- polar orthorhombic (space group No. 29) Hf0.5Zr0.5O2 co-substituted with Y (6.25% of cation sites) and Ce (3.12% of cation sites) plus compensating O-site vacancies (1.56% of O sites), zero stress, single Zr15Hf14Y2CeO63 SQS cell, homogeneous polarization switching with polar and spacer layers interchanged: r2SCAN+rVV10 volume per cation at the transition state 34.08 Å³, calculated bandgap energy (at the transition state) 2.35 eV